PET-OMat-S (machine-learned potential) gives KAuTe2 in P4/mbm an incompressibility of 14 GPa. PBEsol gives K2ZnZrS4 in P2/m an E_form of -1.26 eV/atom.